Relaxed structures from a DFT study of Bi on P's site at the In core of the 90° Shockley partial in InP (F-43m)

They can include metastable forms and reference structures, such as a clean host or a free molecule. Learned potentials proposed many of the starting structures, and made any amorphous part.

The host after the guest has left (288 In and 288 P atoms), relaxed in r2SCAN:
576
Lattice="20.4103 -20.5032 0.021 22.9027 20.5032 -0.0398 0 0 16.707" pbc="T T T"
In 23.649 -16.666 0.033
P 16.283 -14.078 0.022
P 23.526 -14.106 0.022
In 18.707 -13.229 0.015
In 25.915 -13.226 0.047
P 11.421 -10.663 0.026
P 25.88 -10.671 0.017
In 13.837 -9.764 0.039
In 28.279 -9.822 0.021
P 28.299 -7.267 0
In 8.963 -6.354 0.021
In 30.697 -6.428 0.01
P 30.775 -3.861 -0.009
P 37.691 -3.918 -0.012
P 8.881 -3.795 0.014
P 36.885 2.946 -0.008
P 7.976 2.99 0.035
In 10.339 3.896 0.048
In 39.3 3.865 -0.022
P 10.275 6.444 0.022
P 31.89 6.362 0.032
P 17.459 6.459 -0.017
In 27.03 7.272 -0.014
In 34.312 7.258 -0.007
P 12.649 9.82 -0.016
P 19.848 9.845 -0.013
P 27.061 9.834 -0.015
In 15.046 10.643 0.019
In 22.242 10.703 -0.023
In 29.48 10.692 0.006
P 22.183 13.261 -0.026
P 29.45 13.258 -0.012
In 17.391 14.037 -0.016
In 24.587 14.113 -0.029
P 13.873 -7.187 0.066
In 11.308 -2.879 0.11
In 8.357 0.441 0.089
In 31.872 3.783 0.099
P 15.005 13.19 0.074
In 33.177 -3.083 0.272
P 10.761 -0.388 0.412
P 33.927 -0.612 0.885
P 35.997 -0.622 1.733
P 15.825 -0.379 1.794
In 18.231 0.434 1.948
P 20.103 -3.85 2.047
In 22.527 -2.974 2.042
In 15.247 -2.872 2.031
P 30.044 -0.495 1.986
P 22.996 -0.439 1.995
In 25.421 0.445 1.953
In 40.88 0.456 2.027
P 18.52 2.989 2.041
P 25.724 2.993 2.035
In 20.912 3.853 2.041
In 23.228 17.522 2.044
P 22.889 20.074 2.021
P 17.638 -17.499 2.092
In 20.053 -16.646 2.1
P 19.92 -14.091 2.1
P 27.108 -14.113 2.121
In 15.03 -13.25 2.111
In 22.329 -13.244 2.105
P 15.033 -10.67 2.122
P 22.288 -10.685 2.089
P 29.452 -10.695 2.103
In 31.853 -9.887 2.087
In 10.22 -9.762 2.118
In 17.465 -9.82 2.095
In 24.689 -9.827 2.099
P 31.838 -7.351 2.083
P 17.518 -7.258 2.081
P 24.717 -7.27 2.074
P 10.229 -7.179 2.113
In 19.945 -6.407 2.069
In 27.116 -6.422 2.081
In 12.651 -6.217 2.135
P 27.221 -3.862 2.054
P 5.176 -3.846 2.102
In 36.509 -3.134 2.09
In 7.593 -2.97 2.107
In 29.617 -3.037 2.076
In 4.751 0.416 2.118
P 4.422 2.968 2.103
P 11.49 3.063 2.146
In 35.547 3.729 2.076
In 6.812 3.832 2.124
In 28.174 3.826 2.053
In 13.847 3.975 2.072
P 35.511 6.325 2.071
P 21.014 6.413 2.061
P 28.25 6.393 2.069
P 13.855 6.508 2.07
In 30.683 7.24 2.124
In 9.082 7.262 2.105
In 16.262 7.286 2.071
In 23.411 7.278 2.063
P 16.252 9.83 2.1
P 23.433 9.837 2.068
P 30.708 9.819 2.095
In 18.643 10.678 2.077
In 25.842 10.688 2.072
P 18.587 13.23 2.081
P 25.792 13.248 2.065
In 20.973 14.098 2.066
In 28.207 14.101 2.074
P 20.84 16.655 2.05
In 34.22 -6.534 2.209
P 12.689 -3.611 2.182
P 7.177 -0.432 2.173
P 33.037 2.887 2.239
P 34.161 -3.996 2.393
In 32.347 0.419 2.633
In 11.96 0.549 2.569
In 14.54 0.567 3.778
P 19.384 -0.44 4.048
P 39.569 -0.43 4.034
In 28.83 0.429 4.025
In 37.089 0.434 3.978
P 30.638 -4.067 4.149
P 16.43 -3.796 4.122
P 23.683 -3.849 4.137
In 18.899 -2.966 4.121
In 26.087 -2.987 4.141
P 26.446 -0.44 4.107
In 21.805 0.434 4.08
P 22.093 2.985 4.126
P 36.856 2.977 4.144
P 14.977 3.081 4.149
In 24.507 3.848 4.125
In 39.295 3.85 4.131
In 17.359 3.882 4.126
P 24.611 6.409 4.147
In 19.826 7.273 4.149
P 24.424 16.647 4.141
In 19.634 17.532 4.125
P 21.241 -17.518 4.193
In 23.644 -16.666 4.206
P 16.278 -14.093 4.19
P 23.517 -14.112 4.196
In 25.917 -13.269 4.206
In 18.701 -13.239 4.185
P 11.42 -10.674 4.203
P 18.676 -10.68 4.181
P 25.86 -10.715 4.185
In 28.255 -9.88 4.191
In 21.092 -9.83 4.176
In 13.827 -9.743 4.201
P 21.137 -7.271 4.158
P 28.247 -7.337 4.17
P 13.851 -7.154 4.215
In 30.657 -6.591 4.181
In 8.954 -6.364 4.2
In 16.308 -6.354 4.153
In 23.543 -6.407 4.16
P 37.699 -3.896 4.192
P 8.868 -3.806 4.2
In 3.925 -3.003 4.191
P 3.551 -0.456 4.184
In 1.145 0.433 4.158
P 29.362 2.948 4.168
P 7.979 2.976 4.218
In 10.335 3.905 4.226
P 17.434 6.435 4.157
P 31.884 6.353 4.239
P 10.269 6.452 4.2
In 34.313 7.243 4.167
In 12.655 7.302 4.16
In 27.028 7.26 4.154
P 12.637 9.84 4.169
P 19.835 9.826 4.161
P 27.055 9.822 4.159
In 15.049 10.622 4.198
In 22.229 10.686 4.158
In 29.474 10.681 4.177
P 22.169 13.242 4.155
P 29.44 13.246 4.165
In 17.39 14.051 4.175
In 24.57 14.092 4.154
In 11.283 -2.845 4.283
In 8.318 0.425 4.305
In 31.855 3.774 4.322
P 15.022 13.162 4.251
In 32.924 -3.122 4.473
P 10.724 -0.362 4.629
P 32.257 -0.632 5.109
P 30.179 -0.632 5.931
P 15.718 -0.361 5.928
P 36.135 -0.494 6.13
In 18.149 0.425 6.096
In 40.797 0.44 6.135
P 24.708 -7.287 6.25
P 17.518 -7.235 6.24
In 19.946 -6.396 6.241
P 27.19 -3.903 6.239
P 20.092 -3.84 6.212
In 29.58 -3.124 6.222
In 22.518 -2.974 6.222
In 15.22 -2.865 6.196
P 22.915 -0.432 6.206
In 25.333 0.455 6.215
P 18.498 2.976 6.208
P 25.687 2.997 6.229
In 20.895 3.84 6.212
In 28.127 3.849 6.229
In 13.822 3.962 6.243
P 21.001 6.401 6.236
P 13.848 6.493 6.242
In 23.402 7.262 6.235
P 23.425 9.821 6.246
In 25.834 10.67 6.249
P 25.779 13.229 6.245
In 20.965 14.096 6.241
P 20.82 16.654 6.22
In 23.207 17.518 6.226
P 22.815 20.066 6.169
P 17.601 -17.509 6.264
In 20.022 -16.655 6.272
P 19.905 -14.099 6.277
P 27.106 -14.113 6.297
In 22.316 -13.252 6.279
In 15.075 -13.206 6.281
P 22.28 -10.694 6.268
P 29.452 -10.691 6.285
P 15.05 -10.637 6.279
In 31.855 -9.882 6.292
In 10.218 -9.771 6.294
In 17.478 -9.796 6.264
In 24.682 -9.842 6.267
P 31.842 -7.339 6.292
P 10.221 -7.188 6.29
In 27.108 -6.458 6.26
In 12.639 -6.219 6.304
P 5.152 -3.869 6.285
P 12.665 -3.611 6.345
In 7.565 -2.993 6.287
In 36.504 -3.044 6.266
P 7.069 -0.469 6.322
In 4.676 0.417 6.292
P 4.413 2.973 6.276
P 11.458 3.083 6.341
In 6.806 3.832 6.304
In 35.645 3.85 6.275
P 28.233 6.407 6.252
P 35.563 6.411 6.256
In 9.079 7.265 6.29
In 16.253 7.274 6.251
In 30.665 7.258 6.305
P 16.245 9.819 6.286
P 30.7 9.829 6.272
In 18.638 10.659 6.252
P 18.587 13.209 6.255
In 28.193 14.079 6.254
In 34.232 -6.527 6.356
P 33.226 2.943 6.42
P 34.187 -3.981 6.471
In 33.85 0.466 6.806
In 11.874 0.576 6.796
In 14.456 0.571 7.953
P 19.274 -0.431 8.23
P 26.645 -0.439 8.215
In 29.129 0.435 8.167
In 37.366 0.41 8.17
P 21.135 -7.264 8.332
In 16.312 -6.356 8.323
In 23.546 -6.406 8.335
P 30.778 -3.864 8.345
P 37.688 -3.924 8.344
P 16.432 -3.795 8.274
P 23.692 -3.845 8.309
In 18.893 -2.97 8.291
In 26.097 -2.966 8.317
P 3.471 -0.464 8.347
P 39.754 -0.445 8.285
In 1.067 0.428 8.32
In 21.704 0.435 8.273
P 36.884 2.943 8.345
P 22.063 2.981 8.309
P 29.398 2.975 8.293
P 14.97 3.065 8.313
In 17.352 3.873 8.298
In 24.481 3.856 8.315
In 39.298 3.863 8.331
P 17.428 6.423 8.335
P 24.597 6.412 8.33
In 19.82 7.267 8.327
In 27.017 7.258 8.342
In 34.313 7.255 8.35
P 12.647 9.794 8.348
P 19.83 9.821 8.342
P 27.049 9.818 8.342
In 22.224 10.682 8.334
P 22.164 13.241 8.332
P 29.431 13.236 8.347
In 17.387 14.03 8.341
In 24.566 14.091 8.334
P 24.421 16.647 8.32
In 19.634 17.5 8.319
P 21.223 -17.518 8.359
In 23.625 -16.659 8.373
P 16.283 -14.08 8.373
P 23.517 -14.102 8.367
In 18.707 -13.231 8.368
In 25.912 -13.231 8.366
P 11.42 -10.666 8.386
P 18.675 -10.67 8.356
P 25.879 -10.677 8.356
In 13.835 -9.763 8.368
In 21.092 -9.824 8.354
In 28.279 -9.831 8.368
P 28.301 -7.274 8.351
P 13.867 -7.184 8.359
In 8.942 -6.375 8.377
In 30.697 -6.431 8.365
P 8.839 -3.822 8.382
In 3.926 -3 8.379
In 11.249 -2.871 8.445
In 8.159 0.378 8.441
P 7.948 2.957 8.398
In 10.299 3.898 8.431
P 10.258 6.443 8.385
P 31.89 6.359 8.389
In 12.66 7.251 8.351
In 15.04 10.631 8.378
In 29.469 10.674 8.361
P 15.002 13.18 8.431
In 31.873 3.781 8.455
In 33.18 -3.084 8.627
P 10.557 -0.413 8.75
P 33.934 -0.612 9.24
P 36.002 -0.622 10.089
P 15.591 -0.358 10.142
P 30.051 -0.498 10.336
P 22.958 -0.439 10.315
In 18.066 0.433 10.298
In 25.393 0.442 10.292
P 17.633 -17.498 10.449
P 22.288 -10.687 10.443
In 31.853 -9.89 10.442
In 17.461 -9.809 10.441
In 24.691 -9.834 10.445
P 31.839 -7.353 10.438
P 24.718 -7.276 10.425
P 17.506 -7.242 10.417
In 19.937 -6.399 10.416
In 27.116 -6.427 10.431
In 12.661 -6.289 10.447
P 27.222 -3.868 10.406
P 20.083 -3.84 10.385
P 12.725 -3.71 10.422
In 36.509 -3.135 10.446
In 22.513 -2.977 10.388
In 29.616 -3.038 10.428
In 15.226 -2.895 10.352
In 4.608 0.418 10.444
In 40.867 0.456 10.399
P 4.384 2.977 10.441
P 18.469 2.974 10.396
P 25.715 2.989 10.385
In 35.551 3.729 10.431
In 20.875 3.837 10.397
In 28.167 3.824 10.405
In 13.822 3.851 10.438
P 35.514 6.325 10.426
P 13.839 6.41 10.435
P 20.995 6.398 10.415
P 28.247 6.391 10.423
In 16.233 7.243 10.429
In 23.395 7.268 10.419
P 23.427 9.828 10.424
In 18.628 10.656 10.433
In 25.837 10.684 10.428
P 18.578 13.212 10.437
P 25.793 13.243 10.423
In 20.963 14.087 10.424
In 28.208 14.104 10.436
P 20.829 16.646 10.41
In 23.214 17.518 10.41
P 22.869 20.071 10.413
In 20.048 -16.644 10.457
P 19.92 -14.089 10.455
P 27.086 -14.076 10.457
In 15.033 -13.246 10.461
In 22.331 -13.244 10.459
P 15.03 -10.663 10.461
P 29.448 -10.686 10.458
In 10.214 -9.765 10.477
P 10.225 -7.182 10.464
P 5.189 -3.847 10.469
In 7.601 -2.925 10.483
P 6.975 -0.438 10.519
P 11.433 3.04 10.528
In 6.761 3.878 10.45
In 30.679 7.239 10.48
In 9.068 7.273 10.464
P 16.239 9.794 10.456
P 30.705 9.819 10.451
In 34.22 -6.535 10.564
P 33.04 2.887 10.594
P 34.162 -3.996 10.749
In 32.351 0.419 10.986
In 10.841 0.601 11.104
In 37.09 0.437 12.339
P 19.354 -0.426 12.354
P 26.443 -0.443 12.438
P 39.569 -0.429 12.408
In 14.727 0.407 12.409
In 21.788 0.437 12.404
In 28.827 0.428 12.367
In 8.382 0.591 12.418
P 21.24 -17.515 12.55
P 16.279 -14.084 12.546
In 18.704 -13.234 12.54
P 18.673 -10.672 12.53
P 25.857 -10.705 12.54
In 28.251 -9.872 12.545
In 21.092 -9.827 12.529
P 21.13 -7.268 12.506
P 28.245 -7.33 12.524
In 30.655 -6.587 12.531
In 16.305 -6.35 12.5
In 23.54 -6.411 12.51
P 30.637 -4.063 12.502
P 23.675 -3.852 12.483
P 37.697 -3.897 12.548
P 16.421 -3.787 12.461
P 9.065 -3.633 12.537
In 3.94 -2.985 12.548
In 18.89 -2.956 12.47
In 26.081 -2.99 12.489
In 1.151 0.438 12.544
P 29.362 2.946 12.516
P 14.934 2.977 12.538
P 22.089 2.988 12.471
P 36.86 2.98 12.5
In 17.321 3.834 12.5
In 24.506 3.856 12.473
In 39.298 3.857 12.489
P 17.413 6.394 12.517
P 24.619 6.419 12.497
In 34.314 7.243 12.52
In 12.663 7.29 12.508
In 19.807 7.252 12.505
In 27.037 7.281 12.507
P 12.643 9.831 12.518
P 19.829 9.809 12.516
P 27.081 9.851 12.511
In 15.051 10.618 12.549
In 22.223 10.68 12.512
In 29.502 10.733 12.53
P 22.173 13.239 12.51
P 29.508 13.314 12.516
In 17.389 14.049 12.529
In 24.575 14.098 12.509
P 24.437 16.654 12.497
In 19.631 17.533 12.483
In 23.644 -16.663 12.564
P 23.516 -14.109 12.554
In 25.911 -13.256 12.561
P 11.423 -10.675 12.556
In 13.834 -9.753 12.552
P 13.855 -7.17 12.56
In 9.03 -6.237 12.551
In 11.644 -2.89 12.615
P 3.56 -0.44 12.592
P 7.887 3.112 12.571
In 10.278 3.951 12.589
P 31.885 6.353 12.592
P 10.264 6.49 12.566
P 15.023 13.158 12.604
In 31.854 3.774 12.674
In 32.922 -3.119 12.826
P 12.352 -0.435 12.838
P 32.252 -0.63 13.462
P 30.173 -0.629 14.28
P 36.128 -0.492 14.484
P 15.953 -0.435 14.465
P 22.933 -0.43 14.522
In 18.323 0.432 14.512
In 40.814 0.447 14.504
In 25.347 0.458 14.547
P 17.61 -17.503 14.622
In 20.034 -16.652 14.633
P 19.909 -14.096 14.633
In 22.322 -13.251 14.641
In 15.075 -13.2 14.639
P 22.279 -10.693 14.623
P 29.453 -10.668 14.642
P 15.047 -10.63 14.643
In 31.857 -9.87 14.634
In 10.22 -9.758 14.641
In 17.476 -9.793 14.617
In 24.682 -9.843 14.628
P 24.705 -7.286 14.604
P 31.842 -7.329 14.64
P 10.236 -7.172 14.639
P 17.512 -7.232 14.592
In 27.104 -6.454 14.614
In 19.942 -6.393 14.59
P 27.185 -3.899 14.59
P 5.238 -3.809 14.621
P 20.087 -3.835 14.558
In 29.576 -3.122 14.573
In 22.516 -2.97 14.57
In 36.503 -3.041 14.619
In 7.665 -2.905 14.603
In 15.288 -2.912 14.604
P 7.326 -0.357 14.59
In 4.856 0.432 14.62
P 4.419 2.974 14.634
P 18.528 2.991 14.574
P 25.694 3.002 14.573
In 13.808 3.942 14.62
In 20.92 3.858 14.566
In 28.132 3.855 14.576
In 35.646 3.852 14.629
P 21.018 6.417 14.588
P 28.238 6.415 14.602
P 35.564 6.412 14.61
P 13.851 6.479 14.592
In 16.254 7.27 14.608
In 23.419 7.28 14.586
P 16.248 9.816 14.637
P 23.445 9.842 14.596
P 30.705 9.842 14.624
In 18.64 10.66 14.604
In 25.855 10.699 14.598
P 18.591 13.211 14.607
P 25.818 13.263 14.593
In 20.969 14.101 14.592
In 28.235 14.131 14.597
P 20.828 16.659 14.573
In 23.215 17.526 14.577
P 22.837 20.074 14.557
P 27.099 -14.058 14.67
In 34.233 -6.522 14.707
In 12.676 -6.285 14.69
P 11.453 3.022 14.667
In 6.777 3.9 14.681
In 9.078 7.293 14.656
In 30.668 7.269 14.655
P 34.186 -3.977 14.823
P 12.762 -3.709 14.778
P 33.226 2.945 14.773
In 33.844 0.468 15.159
In 12.138 0.584 15.212
In 14.655 0.601 16.425
In 29.129 0.437 16.518
In 37.361 0.413 16.523
P 19.432 -0.455 16.608
P 26.644 -0.433 16.563
P 39.747 -0.444 16.636
In 21.818 0.444 16.632
P 29.398 2.978 16.643
P 21.246 -17.517 16.718
P 18.674 -10.668 16.709
In 21.092 -9.821 16.708
P 21.133 -7.26 16.683
In 16.323 -6.379 16.698
In 23.543 -6.401 16.689
P 16.467 -3.828 16.685
P 23.69 -3.839 16.66
In 3.961 -2.976 16.705
In 18.921 -2.977 16.663
In 26.097 -2.961 16.67
P 3.616 -0.427 16.695
In 1.169 0.433 16.673
P 22.097 2.995 16.659
P 15.026 3.131 16.688
In 17.4 3.913 16.665
In 24.507 3.871 16.665
P 24.612 6.426 16.68
In 12.664 7.284 16.684
In 19.848 7.294 16.68
P 24.453 16.67 16.661
In 19.637 17.503 16.669
